PBEsol run on ordered V₅In₀.₅Ga₀.₅ (No. 12) finished: ΔH_f = -0.03 eV/atom
HSE03 run on NbSiAs (No. 129), biaxially strained by -3% in the (110) plane finished: calculated energy gap = 0.00 eV; vs observed: unstrained NbSiAs (PbFCl type, P4/nmm): band gap 0 eV (a metal, no gap)
HSE06 run on LaAuO2 (P63/mmc) finished: calculated minimum direct band gap = 3.763 eV
HSE12s run on RuCuAl₂ (No. 186) finished: volume = 14.4 A^3/atom
PBEsol run on Al₂SSe₂ (No. 9) finished: lowest q = 0 optical phonon frequency ν_opt (minus sign if imaginary) = 66.21 cm⁻¹, average ε_∞ = 5.816, long-wavelength index of refraction (isotropic average) = 2.412
r²SCAN run on PdAuPtSn₂ (No. 156), in the PdAuNiSn₂ lattice finished: mean distance to the closest neighbouring atom = 2.643 Å, average Pt-site bond length (11 nearest neighbors) = 2.828 Å
HSE06 run on K₂NaInF₆ (No. 225) finished: calculated energy gap = 7.64 eV
rev-vdW-DF2 run on bismuth selenide bromide (No. 160) finished: volume = 32.1 A^3/atom